Simulation summary

Formula & Case & Functional & Remark & r$_{min}$(H–Cu) measured from the solute [Å] & r$_{min}$(H–Mo) measured from the solute [Å] & Atoms-in-molecules (AIM) charge of the H solute atom [e] & Hydrogen solute atomic volume from Voronoi analysis [Å3] \\
\hline
H solute atom at a CSL interface of Cu(111) and Mo(110) & most stable site, one solute atom per 1.11 nm², matched at 10:8 surface cells, rotated by 5.3°, Mo strained by 0.3% and -1.7% & r2SCAN & an idealized interface, with no sites tried inside the Mo & 1.92 & 1.94 & -0.41 & 7.6 \\